Simulation summary

cubic indium digermanate in Fd-3m, substitutional Y on the In site (Y_In), on 1 of 8 sublattice sites by MACE-MPA-0 (machine-learned potential) → energy of substitution -5.4 eV
cubic Co5 Hf1 in F-43m, substitutional Ni on the Co site (Ni_Co) (16-fold site), on 1 of 20 sublattice sites by DFT-LDA (remark: doubtful: it includes the strain energy of another functional's geometry) → energy of substitution -0.1 eV
monoclinic Ca3 Cu4 Si2 in C2/m by PET-OMat-S (machine-learned potential) → GH 23.89 GPa, E_Hill 62.33 GPa, isotropic Poisson ratio (VRH) 0.304, longitudinal acoustic velocity (polycrystalline average) 4.574 km/s, vt (polycrystal) 2.426 km/s, elastic Debye temperature θD 299.6 K
tetragonal Cu3 Pd1 (100) in I4/mmm, 7.4 Å thick by r²SCAN → work function φ 4.7 eV
GaAl4P2Sb3 in Cm, (010) surface, 8.3 Å film by HSE → computed energy band gap 1.5 eV
monoclinic ordered In2S1.5Se1.5 in Pm by r²SCAN+D3(BJ)-ATM+SOC → hole eff. mass (directional harmonic avg.) 0.659 m_e
orthorhombic Ga1 Sb3 Sn1 Zn1 (100) in Imm2, 8.8 Å thick by BEEF-vdW → work function φ 4.7 eV
V2Al3 in Cmcm by r²SCAN → mean atomic volume 14 Å^3/atom
tetragonal K2 Se4 Tl1 V1 (001) in I-42m, 19.1 Å thick by HSE → computed minimum direct band gap 1.869 eV
orthorhombic Co1 Ga1 Sn1 in Ima2 by GGA-PBEsol → formation energy from the elements -0.2 eV per atom
trigonal Sb1 Se2 in P-3m1, freestanding sheet, 5 layers thick by r²SCAN+rVV10 → cleavage energy Ecl 0.3 J/m2
rhombohedral Al1 Lu2 O6 Sc1 in R3, substitutional Pb on the Sc site (Pb_Sc), on 1 of 4 sublattice sites by r²SCAN → net magnetic moment of the simulation cell (spin only) 1 Bohr magnetons, largest atomic spin magnetic moment 0.176 Bohr magnetons
trigonal Cd1 Co2 F6 in P-31m by r²SCAN+rVV10 → largest atomic spin magnetic moment 2.692 Bohr magnetons
Ba3MgAg2 in P4/mmm, neutral Ag vacancy, 24-atom cell by PBEsol+D3(BJ) → average DOS within approximately ±0.4 eV of the Fermi level 0.941 states/eV per atom
tetragonal Ta4 Ti1 W5 in P4/mmm by r²SCAN → mean atomic volume 17 Å^3/atom
monoclinic Al1 Ga2 Li3 O6 in C2/m by r²SCAN → unit-cell parameter a 4.980 Å, lattice parameter b 8.628 Å, cell parameter along the c axis 5.052 Å
SrNi4O8 in R-3m by HSE03 → largest atomic spin magnetic moment 1.673 Bohr magnetons
Y2Rh2Zn in C2/c, (010) surface, 8.0 Å film by WC → work function φ 2.9 eV
6H-perovskite NaBa3Ru2O9, substitutional Sb on the Ru site (Sb_Ru), on 1 of 4 sublattice sites by PBEsol+DMFT (remark: not the ground state) → largest persistent d-electron local moment in the paramagnet 1.893 Bohr magnetons, maximum equal-time d-shell moment 2.352 Bohr magnetons
Pt6Cu5Sb in Immm by HSE → computed energy band gap 0.0 eV
orthorhombic O4 V1 Zn2 in Imma, substitutional Au on the Zn site (Au_Zn) (4-fold site), on 1 of 8 sublattice sites by r²SCAN → net magnetic moment of the simulation cell (spin only) 3 Bohr magnetons, largest atomic spin magnetic moment 0.717 Bohr magnetons
tetragonal Cu4 P2 Sc1 in P42/mnm, neutral Sc on the Cu site (Sc_Cu), periodic cell with 28 atoms by GGA-PBEsol → average DOS within approximately ±0.4 eV of the Fermi level 0.283 states/eV per atom
ZrTiSe4 in P2/m by r²SCAN+D3(BJ) → unit-cell parameter a 6.091 Å, lattice parameter b 3.669 Å, cell parameter along the c axis 6.361 Å
La2CoAg in P21/m, (010) surface, 4.5 Å film by GGA-PBEsol (remark: doubtful) → average DOS within approximately ±0.2 eV of the Fermi level 0.643 states/eV per atom